{"compound": "Ba₂ZnSi₂O₇", "space_group": "C2/c", "system": "evaluated at temperature T = 600 K", "method": "r²SCAN", "κph ∥ a [W/mK]": 2.0, "b-axis lattice thermal conductivity [W/mK]": 1.5, "phonon thermal conductivity parallel to c [W/mK]": 2.1}
{"compound": "Cs₂P₂Se₆", "space_group": "Immm", "system": "evaluated at temperature T = 300 K", "method": "r2SCAN+rVV10", "κph ∥ a [W/mK]": 0.85, "b-axis lattice thermal conductivity [W/mK]": 0.37, "phonon thermal conductivity parallel to c [W/mK]": 0.57}
{"compound": "defect chalcopyrite ZnGa₂Te₄", "space_group": "I4̄", "system": "evaluated at temperature T = 600 K", "method": "r2SCAN+rVV10", "κph ∥ a [W/mK]": 2.5, "b-axis lattice thermal conductivity [W/mK]": 2.5, "phonon thermal conductivity parallel to c [W/mK]": 2.8}
{"compound": "Mn₂ZrS₄", "space_group": "P4₁22", "system": "evaluated at temperature T = 300 K", "method": "r²SCAN", "κph ∥ a [W/mK]": 2.9, "b-axis lattice thermal conductivity [W/mK]": 2.9, "phonon thermal conductivity parallel to c [W/mK]": 3.1}